| Crystal | Space group | System | Functional | Remark | Magnetization M [μ_B/atom] | measured |
|---|---|---|---|---|---|---|
| Na6TiCrO7 | Pc | - | PBE+U | - | 0.1 | - |
| vanadium(IV) telluride | - | 2D sheet, +1% biaxial strain in its plane | DFT-HSE06 | doubtful | 0.5 | - |
| Co2Cu | I4/mcm | - | DFT-PBE | - | 1.1 | - |
| Sr2ZrRuO6 | I4/m | +3% biaxial strain in the (001) plane | DFT-r2SCAN | - | 0.2 | - |
| perovskite lutetium chromite | - | - | DFT-PBE | not the ground state | 0.6 | - |
| Cd2MnS3 | Imm2 | +1.5% uniaxial strain along [010] | DFT-PBEsol | - | 0.8 | - |
| Sn5ZrCr4O15 | Cmm2 | - | DFT-r2SCAN | - | 0.3 | - |
| MnPd | C2/m | at 3 GPa | DFT-PBEsol | - | 0.0 | - |
| LiMn2BiO4 | P4/nmm | - | PBE+U | - | 0.0 | - |
| ScTaTi4 | F-43m | - | DFT-PBE | - | 1.1 | - |
| TiV2NbO8 | Cmm2 | - | DFT-PBE | - | 0.2 | - |
| CoNi2Cu | Cmmm | - | rSCAN | - | 0.7 | - |
| BiFeO3 | R3c | +1.5% biaxial strain in the (0001) plane | rSCAN | not the ground state | 1.0 | BiFeO3 (perovskite): saturation moment per atom = 0.01 μB (in a saturating field, 5 K, weak ferromagnetism of canted antiferromagnet, epitaxial film, SQUID magnetometry) |
| VNiP | F-43m | +3.6% shear strain between [001] and [110] | DFT-PBE | - | 0.6 | - |
| CdCuO2 | P3m1 | +1.6% uniaxial strain along [0001] | DFT-PBEsol | doubtful | 0.2 | - |
| CoAg2Cu | R3m | -2% uniaxial strain along [0001] | DFT (LDA) | - | 0.4 | - |